DFT results

With GGA-PBE, we obtain for magnesium silicon arsenide [P3m1] (remark: without LO-TO splitting) a maximum zone-center phonon frequency (no LO-TO splitting) of 421 1/cm.
Calculations on Ti$_6$Co$_3$Al$_7$ [Pmm2] (under 10 GPa pressure) with WC yield a density of states within about 0.4 eV of the Fermi energy of 0.868 states/eV per atom and a largest single-site spin moment (m$_{max}$) of 0.001 μ_B.